When tetragonal Sr2Ca2SiGe in #115 (P = 4.5 GPa) is calculated with TM, the calculated smallest direct gap is 0.197 eV.

We ran HSE06@PBE on monoclinic AlYN2 in #12 and found that its calculated smallest direct gap is 2.790 eV.

When trigonal antimony(III) telluride (Sb2Te3) in #164 (+3% strain along [1-100], no Poisson relaxation) is calculated with GW (G0W0 from r²SCAN), the calculated smallest direct gap is 0.590 eV.

We ran B1WC on tetragonal GaBN2 in #115 (-1% [110] uniaxial strain) and found that its calculated smallest direct gap is 4.822 eV.

When hexagonal LuCaRbF6 in #174 is calculated with DFT (LDA), the calculated smallest direct gap is 7.024 eV.

We ran DFT (LDA) on rhombohedral AlCdPTe in #160 and found that its calculated smallest direct gap is 0.302 eV.

We ran revTPSS on trigonal MgPb5Se3Te3 in #156 (under biaxial strain of -4.5% in the (11-20) plane) (remark: doubtful: the gap is so narrow that the bands may be crossed or inverted) and found that its calculated smallest direct gap is 0.391 eV.

We ran DFT-HSE06 on InAl3Sb3As in P3m1 (-1% biaxial strain in the (11-20) plane) and found that its calculated smallest direct gap is 0.336 eV, its E(ε) − E(0) is 2.119 meV per atom and its average in-plane stress (σ_xx + σ_yy)/2 (tensile > 0) is -1.187 GPa.

When cubic TlRhNbLi in #216 is calculated with sX-LDA, the calculated smallest direct gap is 1.168 eV and the hole effective mass (harmonic mean over directions) is 0.395 mₑ.

In experiments on unstrained MgSiO3 (enstatite, Pbca), the band gap is 8.8 eV (300 K, normal-incidence specular reflectance). We ran DFT-PBEsol on magnesium metasilicate post-perovskite (under biaxial strain of -1% in the (001) plane) and found that its calculated smallest direct gap is 5.121 eV.

When hexagonal TlYSeTe in #187 is calculated with B3LYP, the calculated smallest direct gap is 3.018 eV.

We ran HSE06+D3 on dehydroxylated pyrophyllite (Al2Si4O11) in P-1 and found that its calculated smallest direct gap is 6.150 eV and its hole effective mass (harmonic mean over directions) is 3.997 mₑ.

We ran DD-RSH-CAM on tetragonal Al2GeSe in #122 (P = 4 GPa) and found that its calculated smallest direct gap is 1.891 eV.

When CoPS in Pmn21 is calculated with PBE0, the calculated smallest direct gap is 2.479 eV and the median photon energy hν for optical transitions is 5.071 eV.

When KHCl2 in I4/mcm is calculated with DFT-HSE06, the calculated smallest direct gap is 7.051 eV and the hole effective mass (harmonic mean over directions) is 1.336 mₑ.

Experiment gives InS (β, orthorhombic) at ambient pressure a smallest direct gap of 2.58 eV. When hexagonal indium monosulfide (InS) in #194 (P = 4 GPa) is calculated with r²SCAN+D3(BJ), the calculated smallest direct gap is 1.460 eV.

We ran PBEsol0 on Zn4SbP3I4 in Cm and found that its calculated smallest direct gap is 1.188 eV.

We ran DFT (LDA) on orthorhombic BAsH5Br in #36 and found that its calculated smallest direct gap is 4.552 eV.

We ran DFT-r2SCAN on trigonal Zn2SnPbTe4 in #156 and found that its calculated smallest direct gap is 1.084 eV.

We ran DFT-HSE06 on hexagonal Na3Ba3As2Bi in #189 (P = 3 GPa) and found that its calculated smallest direct gap is 1.361 eV and its hole effective mass (harmonic mean over directions) is 0.306 mₑ.

We ran DFT-PBEsol on monoclinic Hg2MgS3 in #9 (+2.4% [010] uniaxial strain) and found that its calculated smallest direct gap is 0.552 eV.

When orthorhombic Mg2BeSeTe2 in #44 (+2.4% (010) biaxial strain, out-of-plane dimension fixed) is calculated with GLLB-SC, the calculated smallest direct gap is 3.412 eV.

We ran r²SCANh on rhombohedral BiGaTe2 in #166 (remark: doubtful) and found that its calculated smallest direct gap is 0.540 eV.

We ran DFT-HSE06 on BaLi2HfSe4 in I-42m and found that its calculated smallest direct gap is 3.460 eV.

When rhombohedral AuCu3S2 in #155 is calculated with GW (G0W0 from r²SCAN), the calculated smallest direct gap is 1.789 eV.

When orthorhombic GaBiCa2S5 in #36 (P = 6 GPa) is calculated with DFT-r2SCAN, the calculated smallest direct gap is 2.214 eV.

In experiments on BaSe (NaCl type, Fm-3m), the smallest direct gap is 3.66 eV (single crystal, 2 K, direct gap at X point). We ran DD-RSH-CAM on B2 barium selenide and found that its calculated smallest direct gap is 2.506 eV.

When tetragonal MoW3O12 in #107 (-2.4% [100] uniaxial strain) is calculated with GW (G0W0 from r²SCAN), the calculated smallest direct gap is 1.145 eV and the median photon energy hν for optical transitions is 5.676 eV.

When monoclinic Cs2Se5 in #12 (lattice fixed to that of Cs2Te5) is calculated with LMBJ, the calculated smallest direct gap is 1.171 eV.

We ran DFT-HSE06 on monoclinic PtC2O4 in #14 and found that its calculated smallest direct gap is 2.915 eV and its median photon energy hν for optical transitions is 8.595 eV.

We ran M06-HF on tetragonal CdPbF4 in #123 (P = 15 GPa) and found that its calculated smallest direct gap is 12.15 eV.

When trigonal CdLiLaAs2 in #156 (under biaxial strain of -1.5% in the (0001) plane) is calculated with DSH, the calculated smallest direct gap is 1.607 eV.